First-principles data

crystal & space group & system & functional & bond distance r_Ta–O (bond with the largest elongation, ε$_{tensile}$ = 0%) [Å] \\
\hline
KTO (KTaO$_3$) & Pm$\bar{3}$m, cubic & cubic perovskite, uniaxial tension along [100], lateral stresses relaxed & r²SCAN & 1.995 \\